r²SCAN gives an O atom (bonded to 1 Ga and 3 Zn; 3.29 Å from the defect) at interstitial H (charge -1; as H on metal; nearest metals Zn at 1.7 Å, In at 1.9 Å, Zn at 2.7 Å, In at 2.9 Å and Ga at 3.3 Å) in InGaZnO4 in the amorphous state (remark: not checked against measurements; a learned potential made the glass; usually not the lowest form at this charge; includes a lasting rearrangement of the glass; without the cell's charged background, about 0.2 eV higher per unit of positive charge; with the core hole its sign may differ) an O 1s binding energy shift without final-state effects, relative to the O average in the defect-free film of 0.73 eV and a change in the atom's initial-state O 1s binding energy on introducing the defect of -0.26 eV.